Computed values

Formula; Symmetry; System; Method; Remark; Result
NiFe2Se4; -; (001) film, about 10 Å thick, with Te for the outermost Se; r2SCAN meta-GGA; doubtful; "mean density of states in a window of roughly ±0.2 eV centred on E_F 0.654 states/eV per atom; degree of spin polarisation around E_F -30.26 %; maximum local spin moment 2.918 μB"
MoWSe₂Te₂; -; neutral tungsten-on-molybdenum antisite in a sheet, supercell of 36 atoms; GGA-PBEsol; -; IP 4.9 eV
Zn₇CdS₇Se; P3m1; -; HSE06 hybrid DFT; -; "theoretical largest spacing between adjacent energy levels near the Fermi level 1.811 eV; theoretical ε(lowest unoccupied) − ε(highest occupied) 1.811 eV"
Zn₄AgNi; C2/m; -; r2SCAN meta-GGA; -; "lattice parameter along the a axis 9.306 angstrom; unit-cell parameter b 2.904 angstrom; length of lattice vector c 6.492 angstrom; density 8.650 g/cm^3; average distance from each atom to its closest neighbor 2.516 angstrom; lattice angle β of the conventional cell 110.5 deg"